Calculated properties

Calculations on the (100) surface of Pt2Bi3Sb in P21 with r2SCAN+rVV10 yield a work function of 4.3 eV. Calculations on the (011) surface of CuAsTe in Pnma with r2SCAN+rVV10 yield a work function of 5.0 eV. With r2SCAN meta-GGA, we obtain for the (001) surface of Ti2Pd2Au in Cmcm a work function of 4.4 eV. With r2SCAN meta-GGA, we obtain for a (001)-oriented TiMnSb surface in P4/nmm a work function of 3.6 eV. Calculations on a (31-1)-oriented Fe$_{6}$Ga surface in C2/m with r2SCAN meta-GGA yield a work function of 3.8 eV. Calculations on a (023)-oriented Ti$_{4}$CN$_{2}$ surface in Cmcm with r2SCAN meta-GGA yield a work function of 3.6 eV. Calculations on a (201)-oriented HfCoGe surface in Pnma with r2SCAN meta-GGA yield a work function of 4.0 eV. Calculations on a (203)-oriented HfNb$_{6}$Mo$_{2}$ surface in C2/m with r2SCAN meta-GGA yield a work function of 4.5 eV. With r2SCAN meta-GGA, we obtain for the (0001) surface of MgTi2B6 in P6/mmm a work function of 3.4 eV. Calculations on the (010) surface of LaNi in Cmcm (no spin) with r2SCAN meta-GGA yield a work function of 2.3 eV. With r2SCAN meta-GGA, we obtain for a (10-11)-oriented Co$_{2}$Sn$_{3}$S$_{3}$ surface in R-3 (spin-paired calculation) a work function of 4.6 eV. With r2SCAN meta-GGA, we obtain for a (041)-oriented Sc$_{2}$Ni$_{2}$Si$_{3}$ surface in Cmcm (spin-paired calculation) a work function of 3.5 eV. Calculations on the (110) surface of Ti2PdCu2 in Immm with r2SCAN meta-GGA yield a work function of 4.2 eV. Calculations on a (110)-oriented Ti$_{2}$Cu surface in I4/mmm with r2SCAN meta-GGA yield a work function of 4.0 eV. Calculations on a (01-15)-oriented BiInO$_{2}$ surface in R-3m with r2SCAN+rVV10 yield a work function of 3.9 eV. With r2SCAN meta-GGA, we obtain for a (110)-oriented Ca$_{2}$Ga$_{7}$Ge surface in P-4m2 a work function of 3.8 eV. With r2SCAN meta-GGA, we obtain for a (11-2)-oriented Ti$_{5}$Sb surface in C2/m a work function of 4.1 eV. Calculations on a (111)-oriented VWO$_{4}$ surface in Pbcn with r2SCAN meta-GGA yield a work function of 4.4 eV. With r2SCAN meta-GGA, we obtain for the (011) surface of Y12Co5Bi in Immm a work function of 3.4 eV. With r2SCAN meta-GGA, we obtain for the (11-20) surface of Hf2NiAl3 in R-3m a work function of 4.2 eV. With r2SCAN meta-GGA, we obtain for a (111)-oriented Y$_{4}$Ni$_{3}$C$_{5}$ surface in C2/m (spin-paired calculation) a work function of 2.8 eV. With r2SCAN meta-GGA, we obtain for the (100) surface plane of CuS$_{2}$ (copper disulfide) in Pa-3 a work function of 5.3 eV. Calculations on the (110) surface of Mn4Fe2Ga3 in I4/mmm with r2SCAN meta-GGA yield a work function of 4.6 eV. With r2SCAN meta-GGA, we obtain for the (221) surface of Hf2NbAl in Cmcm a work function of 4.2 eV. Calculations on the (100) surface of LiIr2Si in Fm-3m with r2SCAN meta-GGA yield a work function of 3.8 eV. With r2SCAN meta-GGA, we obtain for the (110) surface of Rh2As in Fm-3m a work function of 4.7 eV. Calculations on a (111)-oriented Ti$_{2}$Co$_{3}$Pt$_{3}$ surface in Pmmm with r2SCAN meta-GGA yield a work function of 4.5 eV. Calculations on a (012)-oriented Ho$_{4}$AlSe$_{2}$ surface in Cmcm with r2SCAN+rVV10 yield a work function of 3.7 eV. With r2SCAN meta-GGA, we obtain for a (012)-oriented Hf$_{2}$NiP surface in P2$_{1}$/m (spin-paired calculation) a work function of 3.8 eV. Calculations on the (10-10) surface plane of Fe$_{2}$Si (diiron silicide) in P-3m1 with r2SCAN meta-GGA yield a work function of 4.5 eV. Calculations on a (001)-oriented CoInGe surface in Pnma with r2SCAN meta-GGA yield a work function of 4.2 eV. Calculations on a (10-10)-oriented AlTi$_{4}$N$_{3}$ surface in P6$_{3}$/mmc with r2SCAN meta-GGA yield a work function of 3.5 eV.